Computed values

Nd2Os2SnC (space group Immm) was studied in r2SCAN (remark: 4f moments left out), where its magnetic moment per atom equals 0.0 μB per atom.